Computed values

HSE06 gives the Ti-Sn compound Ti2Sn in P63/mmc, #194 (ε_biax = +3% in the (0001) plane) a wavenumber of the lowest-lying optical phonon at the Brillouin zone centre (negative if imaginary) of -77.12 cm-1.
rVV10 predicts that Ge3TeSe8 in R-3m, #166 has a wavenumber of the lowest-lying optical phonon at the Brillouin zone centre (negative if imaginary) of 49.08 cm-1.
MACE-MPA-0 (machine-learned potential) predicts that L12 NbRu3 has a wavenumber of the lowest-lying optical phonon at the Brillouin zone centre (negative if imaginary) of 65.49 cm-1.
PET-OMat-S (machine-learned potential) gives the Rh-Cu-Ti compound Rh2CuTi3 in Cmmm, #65 a wavenumber of the lowest-lying optical phonon at the Brillouin zone centre (negative if imaginary) of -82.07 cm-1.
PET-MAD-S 1.6 (machine-learned potential) gives Ca2BiInS5 (calcium bismuth indium sulfide) in Cmc21, #36 a wavenumber of the lowest-lying optical phonon at the Brillouin zone centre (negative if imaginary) of 35.94 cm-1.
HSE06 predicts that WO3 (tungsten oxide) in P-421m, #113 has a wavenumber of the lowest-lying optical phonon at the Brillouin zone centre (negative if imaginary) of 26.76 cm-1.
PBEsol predicts that Na3TeF in Pm-3m (-1.6% biaxial strain in the (001) plane) has a wavenumber of the lowest-lying optical phonon at the Brillouin zone centre (negative if imaginary) of 110.3 cm-1.
PET-OMat-S (machine-learned potential) predicts that SrCaRh2Ge2 in P4mm has a wavenumber of the lowest-lying optical phonon at the Brillouin zone centre (negative if imaginary) of 106.0 cm-1.
PBEsol predicts that CdZn2S3 (cadmium zinc sulfide) in Cmc21, #36 has a wavenumber of the lowest-lying optical phonon at the Brillouin zone centre (negative if imaginary) of 43.08 cm-1, an average κ_L at 300 K of 10.91 W/(m·K) and a direction-averaged lattice contribution to the thermal conductivity at 300 K with every element isotopically pure of 11.49 W/(m·K).
PBEsol+D3 predicts that Ba2MgTe2F2 in P-4m2 has a wavenumber of the lowest-lying optical phonon at the Brillouin zone centre (negative if imaginary) of 57.49 cm-1.
LDA+U gives CsNaCdS2 (cesium sodium cadmium sulfide) in I-4m2, #119 a wavenumber of the lowest-lying optical phonon at the Brillouin zone centre (negative if imaginary) of 48.96 cm-1, a mean electronic dielectric constant ε_∞ of 4.956, a directionally averaged long-wavelength refractive index of 2.226 and a birefringence Δn (n_e − n_o) of -0.134.
PBEsol predicts that Hf2Ge (hafnium germanide) in I4/mcm, #140 has a wavenumber of the lowest-lying optical phonon at the Brillouin zone centre (negative if imaginary) of 93.18 cm-1.
r²SCAN gives SrPdF6 (strontium palladium fluoride) in R-3, #148 a wavenumber of the lowest-lying optical phonon at the Brillouin zone centre (negative if imaginary) of 99.26 cm-1, a mean electronic dielectric constant ε_∞ of 2.526, a directionally averaged long-wavelength refractive index of 1.589 and a birefringence Δn (n_e − n_o) of 0.024.
r²SCAN predicts that Be2CdHgSe4 (beryllium cadmium mercury selenide) in I-4, #82 has a wavenumber of the lowest-lying optical phonon at the Brillouin zone centre (negative if imaginary) of 47.32 cm-1.
PBEsol gives WPd3 in I4/mmm a wavenumber of the lowest-lying optical phonon at the Brillouin zone centre (negative if imaginary) of 123.3 cm-1.
PET-MAD-S 1.6 (machine-learned potential) predicts that B6P2AsSb3 in P3m1, #156 (ε_biax = -1.6% in the (10-10) plane) has a wavenumber of the lowest-lying optical phonon at the Brillouin zone centre (negative if imaginary) of 64.93 cm-1.